Relaxed structures from a DFT study of O2 adsorbed on Ru(10-15) precovered with 1.2 dmpd per nm²

They can include metastable forms and reference structures, such as a clean host or a free molecule. Learned potentials proposed many of the starting structures, and made any amorphous part.

A slab (C14H22O2Ru100), relaxed in rev-vdW-DF2 with the first 50 atoms held:
138
Lattice="14.2115 0 0 -6.4626 11.9131 0 0 0 25" pbc="T T F"
Ru 7.378 0.919 6
Ru 6.086 3.301 6
Ru 4.793 5.684 6
Ru 3.501 8.067 6
Ru 2.208 10.449 6
Ru 0.273 0.148 6.134
Ru -1.02 2.53 6.134
Ru -2.312 4.913 6.134
Ru -3.605 7.296 6.134
Ru -4.897 9.678 6.134
Ru 4.793 1.058 6.803
Ru 3.501 3.441 6.803
Ru 2.208 5.824 6.803
Ru 0.916 8.206 6.803
Ru -0.377 10.589 6.803
Ru 11.899 0.287 6.937
Ru 10.607 2.67 6.937
Ru 9.314 5.053 6.937
Ru 8.022 7.435 6.937
Ru 6.729 9.818 6.937
Ru 2.208 1.198 7.607
Ru 0.916 3.581 7.607
Ru -0.377 5.963 7.607
Ru -1.669 8.346 7.607
Ru -2.962 10.729 7.607
Ru 9.314 0.427 7.741
Ru 8.022 2.81 7.741
Ru 6.729 5.192 7.741
Ru 5.437 7.575 7.741
Ru 4.144 9.957 7.741
Ru -0.377 1.338 8.411
Ru -1.669 3.72 8.411
Ru -2.962 6.103 8.411
Ru -4.254 8.485 8.411
Ru -5.547 10.868 8.411
Ru 6.729 0.567 8.544
Ru 5.437 2.949 8.544
Ru 4.144 5.332 8.544
Ru 2.852 7.714 8.544
Ru 1.559 10.097 8.544
Ru 11.25 1.477 9.214
Ru 9.957 3.86 9.214
Ru 8.665 6.242 9.214
Ru 7.372 8.625 9.214
Ru 6.08 11.008 9.214
Ru 4.144 0.706 9.348
Ru 2.852 3.089 9.348
Ru 1.559 5.471 9.348
Ru 0.267 7.854 9.348
Ru -1.026 10.237 9.348
Ru 8.672 1.621 10.019
Ru 7.375 4.006 10.018
Ru 6.086 6.389 10.014
Ru 4.796 8.767 10.015
Ru 3.501 11.146 10.018
Ru 1.558 0.851 10.119
Ru 0.279 3.227 10.121
Ru -1.019 5.619 10.121
Ru -2.314 7.988 10.12
Ru -3.603 10.379 10.113
Ru 6.081 1.756 10.772
Ru 4.787 4.141 10.793
Ru 3.493 6.522 10.796
Ru 2.202 8.906 10.793
Ru 0.909 11.291 10.772
Ru 13.182 0.978 10.948
Ru 11.882 3.362 10.928
Ru 10.592 5.751 10.947
Ru 9.309 8.133 10.948
Ru 8.017 10.516 10.947
Ru 3.464 1.89 11.619
Ru -0.406 9.023 11.619
Ru -1.684 11.422 11.629
Ru 10.594 1.122 11.718
Ru 9.302 3.504 11.717
Ru 2.188 4.267 11.656
Ru 8.012 5.888 11.72
Ru 0.89 6.657 11.657
Ru 6.723 8.273 11.713
Ru 5.428 10.653 11.72
Ru -0.399 4.411 12.329
Ru -2.975 9.181 12.322
Ru -4.269 11.567 12.322
Ru 0.866 2.014 12.353
Ru -1.72 6.78 12.353
Ru 8 1.257 12.45
Ru 6.692 3.641 12.46
Ru 5.379 5.999 12.477
Ru 4.082 8.388 12.478
Ru 2.822 10.775 12.461
Ru 8.765 9.381 13.134
Ru 12.565 2.258 13.156
Ru 11.331 4.539 13.155
Ru 2.901 6.199 13.231
Ru 9.996 6.989 13.151
Ru 7.435 11.718 13.151
Ru 5.461 1.432 13.291
Ru 4.176 3.823 13.257
Ru 1.603 8.563 13.257
Ru 0.301 10.943 13.291
O 11.771 2.482 14.903
O 11.083 3.758 14.905
H 8.06 6.376 14.927
H 7.168 8.516 15.036
H 5.887 10.452 14.956
C 9.086 6.734 15.076
C 8.136 9.031 15.129
C 6.759 11.104 15.09
C 4.695 2.257 15.172
H 8.09 2.414 15.234
C 0.566 9.853 15.173
C 6.099 0.226 15.312
H 9.024 0.691 15.251
C 9.281 8.147 15.282
C 8.043 10.474 15.284
H 3.804 1.666 15.409
C 6.017 1.678 15.36
H -0.418 9.431 15.406
C 0.806 11.275 15.362
H 4.596 3.321 15.478
H 1.399 9.185 15.481
H -4.109 11.203 15.532
H -1.319 11.623 15.469
H 6.865 3.642 15.555
H 9.726 6.045 15.639
H -3.172 9.44 15.555
H 2.911 10.904 15.572
H 13.016 0.106 15.657
C 7.147 2.598 15.764
C 2.193 11.714 15.776
H 1.084 0.463 15.917
H -2.919 7.729 15.93
C -3.646 8.551 15.985
C -5.107 11.313 15.973
H 7.344 2.509 16.847
H 8.68 0.012 16.86
H -3.856 8.755 17.05
H -5.044 11.029 17.038

A slab (C14H22O2Ru100), relaxed in rev-vdW-DF2 with the first 50 atoms held:
138
Lattice="14.2115 0 0 -6.4626 11.9131 0 0 0 25" pbc="T T F"
Ru 7.378 0.919 6
Ru 6.086 3.301 6
Ru 4.793 5.684 6
Ru 3.501 8.067 6
Ru 2.208 10.449 6
Ru 0.273 0.148 6.134
Ru -1.02 2.53 6.134
Ru -2.312 4.913 6.134
Ru -3.605 7.296 6.134
Ru -4.897 9.678 6.134
Ru 4.793 1.058 6.803
Ru 3.501 3.441 6.803
Ru 2.208 5.824 6.803
Ru 0.916 8.206 6.803
Ru -0.377 10.589 6.803
Ru 11.899 0.287 6.937
Ru 10.607 2.67 6.937
Ru 9.314 5.053 6.937
Ru 8.022 7.435 6.937
Ru 6.729 9.818 6.937
Ru 2.208 1.198 7.607
Ru 0.916 3.581 7.607
Ru -0.377 5.963 7.607
Ru -1.669 8.346 7.607
Ru -2.962 10.729 7.607
Ru 9.314 0.427 7.741
Ru 8.022 2.81 7.741
Ru 6.729 5.192 7.741
Ru 5.437 7.575 7.741
Ru 4.144 9.957 7.741
Ru -0.377 1.338 8.411
Ru -1.669 3.72 8.411
Ru -2.962 6.103 8.411
Ru -4.254 8.485 8.411
Ru -5.547 10.868 8.411
Ru 6.729 0.567 8.544
Ru 5.437 2.949 8.544
Ru 4.144 5.332 8.544
Ru 2.852 7.714 8.544
Ru 1.559 10.097 8.544
Ru 11.25 1.477 9.214
Ru 9.957 3.86 9.214
Ru 8.665 6.242 9.214
Ru 7.372 8.625 9.214
Ru 6.08 11.008 9.214
Ru 4.144 0.706 9.348
Ru 2.852 3.089 9.348
Ru 1.559 5.471 9.348
Ru 0.267 7.854 9.348
Ru -1.026 10.237 9.348
Ru 8.672 1.623 10.019
Ru 7.376 4.002 10.017
Ru 6.087 6.384 10.014
Ru 4.793 8.769 10.015
Ru 3.501 11.148 10.019
Ru 1.565 0.848 10.118
Ru 0.282 3.229 10.114
Ru -1.016 5.617 10.123
Ru -2.319 7.989 10.128
Ru -3.602 10.371 10.12
Ru 6.083 1.755 10.774
Ru 4.79 4.14 10.794
Ru 3.492 6.52 10.796
Ru 2.204 8.905 10.793
Ru 0.909 11.289 10.773
Ru 13.175 0.981 10.934
Ru 11.885 3.353 10.929
Ru 9.3 8.135 10.941
Ru 8.003 10.522 10.936
Ru 10.585 5.754 10.964
Ru 3.466 1.885 11.618
Ru -0.413 9.021 11.62
Ru -1.689 11.421 11.635
Ru 10.59 1.117 11.721
Ru 9.302 3.504 11.72
Ru 2.198 4.267 11.653
Ru 7.997 5.883 11.719
Ru 0.898 6.656 11.651
Ru 6.698 8.257 11.709
Ru 5.422 10.649 11.722
Ru 0.873 2.016 12.34
Ru -0.388 4.405 12.32
Ru -1.691 6.758 12.348
Ru -2.976 9.187 12.327
Ru -4.268 11.564 12.317
Ru 8 1.253 12.453
Ru 6.69 3.635 12.465
Ru 5.38 5.999 12.479
Ru 4.081 8.386 12.479
Ru 2.821 10.772 12.461
Ru 12.601 2.24 13.143
Ru 11.362 4.523 13.144
Ru 8.687 9.368 13.14
Ru 7.456 11.737 13.122
Ru 2.901 6.198 13.232
Ru 10.021 6.985 13.177
Ru 5.458 1.429 13.298
Ru 4.178 3.817 13.254
Ru 1.6 8.555 13.257
Ru 0.296 10.934 13.292
O 11.824 2.448 14.901
O 11.17 3.731 14.909
C 7.661 10.392 14.957
H 7.521 7.863 15.074
C 8.582 8.144 15.108
H 6.671 9.948 15.111
C 4.64 2.167 15.184
H 7.826 5.582 15.171
C -3.341 7.051 15.232
C 0.589 9.807 15.154
C 6.075 0.157 15.312
H 8.974 0.702 15.28
H 8.006 2.42 15.316
C 9.45 6.999 15.303
H -2.797 7.99 15.325
C 8.822 9.559 15.263
H 3.749 1.555 15.364
C 5.963 1.605 15.393
H -0.383 9.364 15.396
H -3.23 9.861 15.444
C 0.8 11.232 15.363
H 7.736 11.434 15.35
H -1.334 11.532 15.441
H 4.508 3.219 15.51
H 1.439 9.156 15.457
H 2.918 10.916 15.531
H -2.785 6.174 15.57
H 6.738 3.571 15.743
H 9.383 4.853 15.66
C 8.747 5.741 15.756
H -4.227 11.28 15.797
C 2.178 11.695 15.776
C 7.062 2.528 15.865
C -4.175 10.186 15.902
H 8.458 5.85 16.818
H 7.27 2.358 16.936
H 2.213 11.865 16.867
H -4.137 9.941 16.978

A slab (C14H22O2Ru100), relaxed in rev-vdW-DF2 with the first 50 atoms held:
138
Lattice="14.2115 0 0 -6.4626 11.9131 0 0 0 25" pbc="T T F"
Ru 7.378 0.919 6
Ru 6.086 3.301 6
Ru 4.793 5.684 6
Ru 3.501 8.067 6
Ru 2.208 10.449 6
Ru 0.273 0.148 6.134
Ru -1.02 2.53 6.134
Ru -2.312 4.913 6.134
Ru -3.605 7.296 6.134
Ru -4.897 9.678 6.134
Ru 4.793 1.058 6.803
Ru 3.501 3.441 6.803
Ru 2.208 5.824 6.803
Ru 0.916 8.206 6.803
Ru -0.377 10.589 6.803
Ru 11.899 0.287 6.937
Ru 10.607 2.67 6.937
Ru 9.314 5.053 6.937
Ru 8.022 7.435 6.937
Ru 6.729 9.818 6.937
Ru 2.208 1.198 7.607
Ru 0.916 3.581 7.607
Ru -0.377 5.963 7.607
Ru -1.669 8.346 7.607
Ru -2.962 10.729 7.607
Ru 9.314 0.427 7.741
Ru 8.022 2.81 7.741
Ru 6.729 5.192 7.741
Ru 5.437 7.575 7.741
Ru 4.144 9.957 7.741
Ru -0.377 1.338 8.411
Ru -1.669 3.72 8.411
Ru -2.962 6.103 8.411
Ru -4.254 8.485 8.411
Ru -5.547 10.868 8.411
Ru 6.729 0.567 8.544
Ru 5.437 2.949 8.544
Ru 4.144 5.332 8.544
Ru 2.852 7.714 8.544
Ru 1.559 10.097 8.544
Ru 11.25 1.477 9.214
Ru 9.957 3.86 9.214
Ru 8.665 6.242 9.214
Ru 7.372 8.625 9.214
Ru 6.08 11.008 9.214
Ru 4.144 0.706 9.348
Ru 2.852 3.089 9.348
Ru 1.559 5.471 9.348
Ru 0.267 7.854 9.348
Ru -1.026 10.237 9.348
Ru 8.671 1.616 10.019
Ru 7.381 4.003 10.018
Ru 6.083 6.387 10.02
Ru 4.793 8.771 10.014
Ru 3.5 11.154 10.012
Ru 1.559 0.848 10.129
Ru 0.275 3.227 10.12
Ru -1.016 5.625 10.113
Ru -2.307 7.997 10.122
Ru -3.612 10.383 10.119
Ru 6.075 1.764 10.774
Ru 4.792 4.138 10.77
Ru 3.489 6.521 10.797
Ru 2.205 8.909 10.792
Ru 0.911 11.286 10.797
Ru 11.875 3.365 10.931
Ru 10.595 5.743 10.935
Ru 9.305 8.12 10.934
Ru 8.013 10.511 10.939
Ru 13.182 0.972 10.966
Ru 3.475 1.889 11.635
Ru 2.176 4.271 11.616
Ru -1.702 11.409 11.623
Ru 10.599 1.123 11.723
Ru 9.297 3.504 11.72
Ru 8.004 5.882 11.718
Ru 0.901 6.659 11.654
Ru 6.693 8.26 11.711
Ru -0.398 9.04 11.653
Ru 5.419 10.646 11.714
Ru 0.869 2.049 12.345
Ru -0.4 4.426 12.316
Ru -1.714 6.787 12.344
Ru -2.98 9.177 12.322
Ru -4.266 11.558 12.33
Ru 7.988 1.242 12.46
Ru 6.71 3.641 12.452
Ru 5.392 6.019 12.466
Ru 4.089 8.376 12.479
Ru 2.793 10.774 12.477
Ru 12.578 2.296 13.149
Ru 11.336 4.58 13.142
Ru 10.019 6.998 13.121
Ru 8.703 9.322 13.139
Ru 1.608 8.585 13.229
Ru 7.433 11.74 13.178
Ru 5.468 1.409 13.294
Ru 4.165 3.81 13.291
Ru 2.884 6.2 13.259
Ru 0.314 10.94 13.264
O 11.816 2.583 14.915
O 11.094 3.827 14.907
C 8.979 7.903 14.954
H 6.768 9.147 15.032
H 8.07 7.306 15.095
C 7.575 9.89 15.092
H 4.994 10.623 15.134
C 5.788 0.294 15.157
H 7.72 3.088 15.226
C 3.364 4.562 15.18
C 0.131 0.492 15.253
C 4.811 2.557 15.313
H 6.746 4.785 15.305
C 8.895 9.329 15.265
C 7.069 11.235 15.29
H 1.213 0.445 15.372
C 6 1.721 15.358
H 2.479 3.949 15.379
C 4.693 4.008 15.375
H 9.894 7.406 15.355
H -1.643 11.765 15.416
H 8.12 1.399 15.524
H 3.866 2.019 15.461
H 3.234 5.617 15.5
H -3.924 10.997 15.495
H 0.181 11.559 15.453
H 11.678 0.421 15.594
H -0.319 1.428 15.591
H 5.489 5.983 15.639
C 5.62 11.322 15.713
C 7.384 2.186 15.751
C 5.793 4.941 15.825
H -3.239 9.395 15.801
C -4.143 10.011 15.924
H 7.427 2.387 16.836
H 5.54 11.04 16.779
H 5.972 4.825 16.909
H -4.332 10.142 17.004

A slab (C14H22O2Ru100), relaxed in rev-vdW-DF2 with the first 50 atoms held:
138
Lattice="14.2115 0 0 -6.4626 11.9131 0 0 0 25" pbc="T T F"
Ru 7.378 0.919 6
Ru 6.086 3.301 6
Ru 4.793 5.684 6
Ru 3.501 8.067 6
Ru 2.208 10.449 6
Ru 0.273 0.148 6.134
Ru -1.02 2.53 6.134
Ru -2.312 4.913 6.134
Ru -3.605 7.296 6.134
Ru -4.897 9.678 6.134
Ru 4.793 1.058 6.803
Ru 3.501 3.441 6.803
Ru 2.208 5.824 6.803
Ru 0.916 8.206 6.803
Ru -0.377 10.589 6.803
Ru 11.899 0.287 6.937
Ru 10.607 2.67 6.937
Ru 9.314 5.053 6.937
Ru 8.022 7.435 6.937
Ru 6.729 9.818 6.937
Ru 2.208 1.198 7.607
Ru 0.916 3.581 7.607
Ru -0.377 5.963 7.607
Ru -1.669 8.346 7.607
Ru -2.962 10.729 7.607
Ru 9.314 0.427 7.741
Ru 8.022 2.81 7.741
Ru 6.729 5.192 7.741
Ru 5.437 7.575 7.741
Ru 4.144 9.957 7.741
Ru -0.377 1.338 8.411
Ru -1.669 3.72 8.411
Ru -2.962 6.103 8.411
Ru -4.254 8.485 8.411
Ru -5.547 10.868 8.411
Ru 6.729 0.567 8.544
Ru 5.437 2.949 8.544
Ru 4.144 5.332 8.544
Ru 2.852 7.714 8.544
Ru 1.559 10.097 8.544
Ru 11.25 1.477 9.214
Ru 9.957 3.86 9.214
Ru 8.665 6.242 9.214
Ru 7.372 8.625 9.214
Ru 6.08 11.008 9.214
Ru 4.144 0.706 9.348
Ru 2.852 3.089 9.348
Ru 1.559 5.471 9.348
Ru 0.267 7.854 9.348
Ru -1.026 10.237 9.348
Ru 8.671 1.624 10.015
Ru 7.381 4.003 10.014
Ru 6.088 6.384 10.022
Ru 4.796 8.768 10.017
Ru 3.498 11.154 10.021
Ru 1.568 0.842 10.128
Ru 0.274 3.232 10.12
Ru -1.018 5.602 10.113
Ru -2.307 7.995 10.114
Ru -3.611 10.389 10.119
Ru 6.073 1.754 10.795
Ru 4.78 4.141 10.798
Ru 3.491 6.53 10.77
Ru 2.209 8.902 10.768
Ru 0.911 11.29 10.793
Ru 13.164 0.988 10.938
Ru 11.879 3.366 10.927
Ru 9.293 8.122 10.939
Ru 8.013 10.508 10.944
Ru 10.578 5.732 10.958
Ru 2.178 4.262 11.615
Ru 0.88 6.66 11.63
Ru -0.394 9.047 11.599
Ru -1.685 11.414 11.649
Ru 10.578 1.114 11.726
Ru 3.473 1.891 11.659
Ru 9.304 3.487 11.722
Ru 7.98 5.881 11.74
Ru 6.693 8.262 11.717
Ru 5.402 10.633 11.717
Ru 0.887 2.033 12.32
Ru -0.421 4.402 12.325
Ru -4.261 11.552 12.331
Ru -1.698 6.849 12.379
Ru -2.972 9.117 12.37
Ru 7.961 1.23 12.477
Ru 6.662 3.627 12.475
Ru 5.394 6.01 12.466
Ru 4.123 8.403 12.459
Ru 2.811 10.78 12.466
Ru 12.575 2.237 13.114
Ru 7.412 11.771 13.142
Ru 5.479 1.43 13.23
Ru 11.311 4.489 13.198
Ru 10.015 7.02 13.174
Ru 8.698 9.322 13.169
Ru 4.183 3.796 13.263
Ru 2.865 6.175 13.287
Ru 1.569 8.585 13.285
Ru 0.292 10.977 13.257
O -2.447 7.901 13.949
O 10.268 5.42 14.378
C 12.845 0.722 14.935
H 11.929 0.143 15.096
H 7.441 7.948 15.112
C 8.484 8.281 15.115
C 0.639 9.329 15.121
C 3.057 5.05 15.159
H -0.266 8.717 15.227
H 6.706 10.108 15.179
C 7.693 10.587 15.166
C 14.127 0.115 15.259
H 2.004 0.767 15.344
H 12.736 1.786 15.265
H 2.072 4.604 15.336
C 2.068 7.317 15.294
H 4.958 7.842 15.343
C 8.799 9.659 15.338
C 3.251 6.474 15.385
H 1.115 6.777 15.364
C 1.95 8.763 15.398
H 3.996 9.55 15.435
H -3.586 10.862 15.413
H 3.891 4.398 15.494
H 9.192 7.527 15.477
H 0.494 10.377 15.466
H 0.801 2.042 15.58
H 5.356 6.153 15.675
C 1.027 0.986 15.793
H 2.726 10.732 15.764
C 4.608 6.94 15.86
H -3.389 9.162 15.854
C 3.026 9.685 15.927
C -4.07 10.021 15.927
H 1.116 0.865 16.887
H 4.588 7.148 16.944
H 3.163 9.531 17.012
H -4.186 10.291 16.991
